Calculated properties

## wurtzite GaN in P63mc, W on Ga's site, charge +2, spin 1/2, about Cs symmetry, nucleus: W with 4 N at 1.91 to 1.94 Å, part of the defect and with the most spin
HSE results
remark: transition-metal guests' couplings missed their lab check; much of the isotropic part may be the PAW potential's error; the PAW potential made test molecules' isotropic parts too large; the orbital term is left out, and may be large; the isotropic part lacks core polarization; in a test radical the isotropic part was over 25% off the all-electron value
isotropic ¹⁸³W hyperfine coupling a: -120 MHz

## monoclinic HfO2 in P21/c, W on Hf's site next to interstitial O, charge +1, spin 1/2, about C1 symmetry, nucleus: W with 7 O at 1.87 to 2.29 Å, part of the defect, 3.72 Å from the atom with the most spin
PBEsol on HSE06 geometries results
remark: transition-metal guests' couplings missed their lab check; this charge is never the stable one; the PAW potential made test molecules' isotropic parts too large; the isotropic part lacks core polarization
isotropic ¹⁸³W hyperfine coupling a: -1.19 MHz

## sapphire (aluminium oxide), tungsten interstitial, charge +2, spin 1, about S6 symmetry, nucleus: W with 6 O at 2.08 Å and 2 Al at 2.31 Å, part of the defect and with the most spin
HSE results
remark: transition-metal guests' couplings missed their lab check; much of the isotropic part may be the PAW potential's error; the PAW potential made test molecules' isotropic parts too large; the orbital term is left out, and may be large; the isotropic part lacks core polarization; in a test radical the isotropic part was over 25% off the all-electron value
isotropic ¹⁸³W hyperfine coupling a: -200 MHz

## HfZrO4 in Pc, La on Hf's site next to W on Hf's site, polar orthorhombic phase, Hf and Zr in alternate (001) planes, charge -2, spin 3/2, about C1 symmetry, nucleus: W with 6 O at 2.07 to 2.19 Å, part of the defect and with the most spin
DD-PBE0 on HSE06 geometries results
remark: transition-metal guests' couplings missed their lab check; much of the isotropic part may be the PAW potential's error; the PAW potential made test molecules' isotropic parts too large; the orbital term is left out, and may be large; the isotropic part lacks core polarization
isotropic ¹⁸³W hyperfine coupling a: -149 MHz